Formula & Space group & Method & Result \\
\hline
Fe2NiAu & P4mm & r2SCAN & magnetization 1.46 T; spin polarisation at the Fermi level -54 % \\
LaY$_{2}$Cu$_{2}$ & P4/mbm & r2SCAN & cell volume per atom 24.4 Å^3/atom \\
Li$_{8}$TiO$_{6}$ & P6$_{3}$cm & r2SCAN & effective mass of conduction electrons within the a–b plane 16 m0; electron effective mass along the c axis 8.9 m0 \\
La$_{3}$Ru$_{3}$Zn$_{8}$ & Immm & r2SCAN & cell volume per atom 19.0 Å^3/atom \\
InGaNpCl$_{6}$ & P4$_{2}$nm & r2SCAN+U & cell volume per atom 34.5 Å^3/atom \\
Mg$_{14}$GaSn & P4/mmm & r2SCAN & Ga 4s projected DOS at the Fermi level (states/eV per Ga atom) 0.047; Ga 4p projected DOS at the Fermi level (states/eV per Ga atom) 0.52; Sn 5s projected DOS at the Fermi level (states/eV per Sn atom) 0.033; Sn 5p projected DOS at the Fermi level (states/eV per Sn atom) 0.44 \\
Ba$_{2}$Pt$_{4}$ZnGa$_{3}$ & P$\bar{4}$m2 & r2SCAN & density of states at the Fermi level 0.44 per eV per atom \\
Cs$_{2}$Cu$_{2}$F$_{7}$ & C2/m & r2SCAN & hole eff. mass (8° from ab-plane normal) 6.3 m0; m$_{h}$* (8° from a) 8.9 m0; hole eff. mass (b direction) 25 m0 \\
LiSc$_{5}$S$_{8}$ & F$\bar{4}$3m & r2SCAN & ⟨V$_{Bader}$⟩(Li) 3.8 Å^3; ⟨V$_{Bader}$⟩(Sc) 10.5 Å^3; ⟨V$_{Bader}$⟩(S) 31.0 Å^3 \\
MnInF5 & C2/c & HSE06 & computed smallest direct band-gap energy E$_{g}$,dir 3.74 eV \\
FeRuP & P4/nmm & r2SCAN & ħω_p (intraband, unscreened) 2.25 eV; lowest bare plasma energy over all polarisations 1.91 eV; lowest bulk plasmon energy 23.79 eV; solar absorptivity of the opaque material 42 %; visible transmittance T$_{vis}$ at a film thickness of 10 nm 14 %; width of the hyperbolic frequency range 0.00 eV \\
Cs$_{2}$SrBr$_{3}$Cl & Immm & r2SCAN+rVV10 & 5p-projected electron count per Cs site in the occupied bands 6.0; cesium 5p band centre (filled states only, valence band top at zero) -6.50 eV; 4p-projected electron count per Br site in the occupied bands 5.8; bromine 4p band centre (filled states only, valence band top at zero) -0.60 eV; 3p-projected electron count per Cl site in the occupied bands 5.8; chlorine 3p band centre (filled states only, valence band top at zero) -1.54 eV \\